Simulation summary

| Formula | System | Theory | Remark | Result |
|---|---|---|---|---|
| reaction CuCl* + H* → Cu* + HCl* on Al-terminated θ-CuAl2(001) | - | harmonic transition-state theory on optB88-vdW//rev-vdW-DF2 | the same calculation in rev-vdW-DF2 missed its lab check on barriers; a lower minimum lies just before the saddle | log10 of the forward reaction rate per site in s⁻¹ at unit coverages and 200 °C -4.6; log10 of the forward reaction rate per site in s⁻¹ at unit coverages and 300 °C -1.4; log10 of the forward reaction rate per site in s⁻¹ at unit coverages and 400 °C 0.8 |
| *Ti(NH2)Br3 → *Ti(NH2)Br2 + *Br on the N/Ti-terminated TiN(100) facet | - | harmonic transition-state theory on rev-vdW-DF2 | this method missed its lab check on barriers | decadic logarithm of the forward rate coefficient in s⁻¹ at 200 °C 3.3; decadic logarithm of the forward rate coefficient in s⁻¹ at 300 °C 5.0; decadic logarithm of the forward rate coefficient in s⁻¹ at 400 °C 6.2; common logarithm of the rate constant of the back reaction in s⁻¹ per site, at 300 °C and unit coverages 11.4 |
| CH4(ads) → CH3(ads) + H(ads) on the Mo(110) surface | - | harmonic transition-state theory on optB88-vdW//rev-vdW-DF2 | the same calculation in rev-vdW-DF2 missed its lab check on barriers | decadic logarithm of the forward rate coefficient in s⁻¹ at 200 °C 2.9; decadic logarithm of the forward rate coefficient in s⁻¹ at 300 °C 4.0; decadic logarithm of the forward rate coefficient in s⁻¹ at 400 °C 4.9; common logarithm of the rate constant of the back reaction in s⁻¹ per site, at 300 °C and unit coverages 0.5; log10 of the probability of reaction per surface impingement from the gas at 300 °C -6.9 |
| CF3CO(a) → CF3(a) + CO(a) on iodine-precovered rhodium (111) at 4.0 I nm⁻² | in-plane cell area 1.01 nm² | harmonic transition-state theory on r2SCAN+rVV10//rev-vdW-DF2 | the same calculation in rev-vdW-DF2 missed its lab check on clean surfaces' barriers; the slab's lower magnetic state isn't used | decadic logarithm of the forward rate coefficient in s⁻¹ at 200 °C -1.8; decadic logarithm of the forward rate coefficient in s⁻¹ at 300 °C 0.9; decadic logarithm of the forward rate coefficient in s⁻¹ at 400 °C 2.8; common logarithm of the rate constant of the back reaction in s⁻¹ per site, at 300 °C and unit coverages -8.7 |
| surface reaction HI* + Cl* → HCl* + I* on the Ru(0001) surface | - | harmonic transition-state theory on r2SCAN+rVV10//rev-vdW-DF2 | the same calculation in rev-vdW-DF2 missed its lab check on barriers; a lower minimum lies just before the saddle | log10 of the forward reaction rate per site in s⁻¹ at unit coverages and 200 °C 12.9; log10 of the forward reaction rate per site in s⁻¹ at unit coverages and 300 °C 12.8; log10 of the forward reaction rate per site in s⁻¹ at unit coverages and 400 °C 12.7 |
| surface reaction CH3CH2C* → CH3CHC* + H* on the Al-terminated γ-TiAl(110) surface | - | harmonic transition-state theory on RPBE//rev-vdW-DF2 | - | decadic logarithm of the forward rate coefficient in s⁻¹ at 200 °C 2.8; decadic logarithm of the forward rate coefficient in s⁻¹ at 300 °C 4.6; decadic logarithm of the forward rate coefficient in s⁻¹ at 400 °C 5.8; common logarithm of the rate constant of the back reaction in s⁻¹ per site, at 300 °C and unit coverages 4.4 |
| loss of one H from SiH3OC(CH3)(CHC(CH3)(O))* to form SiH2OC(CH3)(CHC(CH3)(O))* and H* on Si-terminated NiSi2(111) | - | harmonic transition-state theory on optB88-vdW//rev-vdW-DF2 | the same calculation in rev-vdW-DF2 missed its lab check on barriers; a lower, chelated state may have been missed | decadic logarithm of the forward rate coefficient in s⁻¹ at 200 °C 3.8; decadic logarithm of the forward rate coefficient in s⁻¹ at 300 °C 5.2; decadic logarithm of the forward rate coefficient in s⁻¹ at 400 °C 6.3 |
| reaction CHNH2* → CNH2* + H* on Si-terminated ZrSi2(021) (axes c < a < b) | - | harmonic transition-state theory on rev-vdW-DF2 | this method missed its lab check on barriers | decadic logarithm of the forward rate coefficient in s⁻¹ at 200 °C 4.2; decadic logarithm of the forward rate coefficient in s⁻¹ at 300 °C 5.8; decadic logarithm of the forward rate coefficient in s⁻¹ at 400 °C 6.9; common logarithm of the rate constant of the back reaction in s⁻¹ per site, at 300 °C and unit coverages 7.2 |
| the reaction C2H2* → 2 CH* on Cu(111) | - | harmonic transition-state theory on RPBE//rev-vdW-DF2 | the saddle has no imaginary mode on a rigid slab | decadic logarithm of the forward rate coefficient in s⁻¹ at 200 °C -9.0; decadic logarithm of the forward rate coefficient in s⁻¹ at 300 °C -5.1; decadic logarithm of the forward rate coefficient in s⁻¹ at 400 °C -2.4; common logarithm of the rate constant of the back reaction in s⁻¹ per site, at 300 °C and unit coverages 10.2; log10 of the probability of reaction per surface impingement from the gas at 300 °C -15.6 |
| SiHCl2* → SiCl2* + H* on the Si-terminated CoSi2(111) surface | - | harmonic transition-state theory on RPBE//rev-vdW-DF2 | - | decadic logarithm of the forward rate coefficient in s⁻¹ at 200 °C 9.2; decadic logarithm of the forward rate coefficient in s⁻¹ at 300 °C 9.8; decadic logarithm of the forward rate coefficient in s⁻¹ at 400 °C 10.2; common logarithm of the rate constant of the back reaction in s⁻¹ per site, at 300 °C and unit coverages 7.7 |
| AlHCl2(ads) → AlCl2(ads) + H(ads) on the Ir(111) surface | - | harmonic transition-state theory on RPBE//rev-vdW-DF2 | a bond is so stretched that an adsorbate may be little more than its pieces | decadic logarithm of the forward rate coefficient in s⁻¹ at 200 °C 11.8; decadic logarithm of the forward rate coefficient in s⁻¹ at 300 °C 12.1; decadic logarithm of the forward rate coefficient in s⁻¹ at 400 °C 12.3 |
| the reaction Al(CH3CH(CH2)CH3)Br2* → AlBr2* + CH3CH(CH2)CH3* on Al-terminated Al3Ti(110) | - | harmonic transition-state theory on r2SCAN+rVV10//rev-vdW-DF2 | the same calculation in rev-vdW-DF2 missed its lab check on barriers | decadic logarithm of the forward rate coefficient in s⁻¹ at 200 °C 8.1; decadic logarithm of the forward rate coefficient in s⁻¹ at 300 °C 8.8; decadic logarithm of the forward rate coefficient in s⁻¹ at 400 °C 9.3; common logarithm of the rate constant of the back reaction in s⁻¹ per site, at 300 °C and unit coverages 11.1; log10 of the probability of reaction per surface impingement from the gas at 300 °C 0.0 |
| Pt(CH3)2(ads) → Pt(CH3)(ads) + CH3(ads) on PtSi(011) with Si termination, axes b < a < c | - | harmonic transition-state theory on RPBE//rev-vdW-DF2 | a pose with a barely broken bond is lower; the barrier may be too low, as DFT didn't follow the whole path; an earlier saddle may be higher | decadic logarithm of the forward rate coefficient in s⁻¹ at 200 °C 13.0; decadic logarithm of the forward rate coefficient in s⁻¹ at 300 °C 13.0; decadic logarithm of the forward rate coefficient in s⁻¹ at 400 °C 13.0 |
| the reaction SiCl2I* → SiClI* + Cl* on Ru/Si-terminated CsCl-type RuSi(110) | - | harmonic transition-state theory on r2SCAN+rVV10//rev-vdW-DF2 | the same calculation in rev-vdW-DF2 missed its lab check on barriers; the saddle has no imaginary mode on a rigid slab | decadic logarithm of the forward rate coefficient in s⁻¹ at 200 °C 4.0; decadic logarithm of the forward rate coefficient in s⁻¹ at 300 °C 5.6; decadic logarithm of the forward rate coefficient in s⁻¹ at 400 °C 6.7; common logarithm of the rate constant of the back reaction in s⁻¹ per site, at 300 °C and unit coverages 11.3 |
| the reaction CH3OH* → CH3* + OH* on Ni(111) | - | harmonic transition-state theory on rev-vdW-DF2 | this method missed its lab check on barriers | decadic logarithm of the forward rate coefficient in s⁻¹ at 200 °C -3.6; decadic logarithm of the forward rate coefficient in s⁻¹ at 300 °C -0.7; decadic logarithm of the forward rate coefficient in s⁻¹ at 400 °C 1.3; common logarithm of the rate constant of the back reaction in s⁻¹ per site, at 300 °C and unit coverages -6.8; log10 of the probability of reaction per surface impingement from the gas at 300 °C -12.0 |
| reaction Ti(CH2)* → Ti* + CH2* on Si-terminated TiSi(210) (axes b < c < a) | - | harmonic transition-state theory on optB88-vdW//rev-vdW-DF2 | the same calculation in rev-vdW-DF2 missed its lab check on barriers | decadic logarithm of the forward rate coefficient in s⁻¹ at 200 °C 7.5; decadic logarithm of the forward rate coefficient in s⁻¹ at 300 °C 8.6; decadic logarithm of the forward rate coefficient in s⁻¹ at 400 °C 9.3; common logarithm of the rate constant of the back reaction in s⁻¹ per site, at 300 °C and unit coverages 11.3 |
| the reaction SiHCH3* → CH3* + SiH* on Ni/Si-terminated NiSi(111) | - | harmonic transition-state theory on RPBE//rev-vdW-DF2 | - | decadic logarithm of the forward rate coefficient in s⁻¹ at 200 °C 0.3; decadic logarithm of the forward rate coefficient in s⁻¹ at 300 °C 2.4; decadic logarithm of the forward rate coefficient in s⁻¹ at 400 °C 3.9; common logarithm of the rate constant of the back reaction in s⁻¹ per site, at 300 °C and unit coverages -4.9 |
| the reaction CH2NH* → CH2N* + H* on Al/Co-terminated CoAl(110) | - | harmonic transition-state theory on rev-vdW-DF2 | this method missed its lab check on barriers | decadic logarithm of the forward rate coefficient in s⁻¹ at 200 °C 7.7; decadic logarithm of the forward rate coefficient in s⁻¹ at 300 °C 8.7; decadic logarithm of the forward rate coefficient in s⁻¹ at 400 °C 9.5; common logarithm of the rate constant of the back reaction in s⁻¹ per site, at 300 °C and unit coverages 2.2; log10 of the probability of reaction per surface impingement from the gas at 300 °C 0.0 |
| dissociation of adsorbed SiBr3Cl into SiBr3* and Cl* on Si-terminated C54 TiSi2(111) | - | harmonic transition-state theory on RPBE//rev-vdW-DF2 | the reactant is unbound in this method, so this means little | decadic logarithm of the forward rate coefficient in s⁻¹ at 200 °C 4.1; decadic logarithm of the forward rate coefficient in s⁻¹ at 300 °C 5.5; decadic logarithm of the forward rate coefficient in s⁻¹ at 400 °C 6.6 |
| the reaction Hf(NH)Cl* → Hf(HCl)N* on Hf/N-terminated HfN(100) | - | harmonic transition-state theory on optB88-vdW//rev-vdW-DF2 | the same calculation in rev-vdW-DF2 missed its lab check on barriers; the program warned about an electronic state; probably too high; no saddle, and the path may rise further; a reactant or product has no intact minimum | decadic logarithm of the forward rate coefficient in s⁻¹ at 200 °C -19.9; decadic logarithm of the forward rate coefficient in s⁻¹ at 300 °C -13.8; decadic logarithm of the forward rate coefficient in s⁻¹ at 400 °C -9.6 |
| *AlClI → *AlCl + *I on the Al/Ir-terminated IrAl(110) facet | - | harmonic transition-state theory on rev-vdW-DF2 | this method missed its lab check on barriers; DFT didn't follow the whole path | decadic logarithm of the forward rate coefficient in s⁻¹ at 200 °C 10.5; decadic logarithm of the forward rate coefficient in s⁻¹ at 300 °C 10.8; decadic logarithm of the forward rate coefficient in s⁻¹ at 400 °C 11.0; common logarithm of the rate constant of the back reaction in s⁻¹ per site, at 300 °C and unit coverages 6.5 |
| surface reaction Ta(CH3)3Cl2_ads + H_ads → Ta(CH3)2Cl2_ads + CH4_ads on Al-terminated Al3Ta(110) | - | harmonic transition-state theory on r2SCAN+rVV10//rev-vdW-DF2 | the same calculation in rev-vdW-DF2 missed its lab check on barriers; an adsorbed state has a lower form, perhaps behind a barrier; a lower minimum lies just before the saddle | log10 of the forward reaction rate per site in s⁻¹ at unit coverages and 200 °C 8.2; log10 of the forward reaction rate per site in s⁻¹ at unit coverages and 300 °C 8.5; log10 of the forward reaction rate per site in s⁻¹ at unit coverages and 400 °C 8.7 |
| the reaction SiFN(CH3)2* → SiN(CH3)2* + F* on Si-terminated IrSi(011) (axes b < a < c) | - | harmonic transition-state theory on r2SCAN+rVV10//rev-vdW-DF2 | the same calculation in rev-vdW-DF2 missed its lab check on barriers | decadic logarithm of the forward rate coefficient in s⁻¹ at 200 °C 3.4; decadic logarithm of the forward rate coefficient in s⁻¹ at 300 °C 5.2; decadic logarithm of the forward rate coefficient in s⁻¹ at 400 °C 6.5; common logarithm of the rate constant of the back reaction in s⁻¹ per site, at 300 °C and unit coverages 9.1 |
| SiBrCH3* → CH3* + SiBr* on Si-terminated tetragonal WSi2(112) | - | harmonic transition-state theory on rev-vdW-DF2 | this method missed its lab check on barriers; a much lower path may exist | decadic logarithm of the forward rate coefficient in s⁻¹ at 200 °C -1.1; decadic logarithm of the forward rate coefficient in s⁻¹ at 300 °C 1.3; decadic logarithm of the forward rate coefficient in s⁻¹ at 400 °C 3.0; common logarithm of the rate constant of the back reaction in s⁻¹ per site, at 300 °C and unit coverages 0.0 |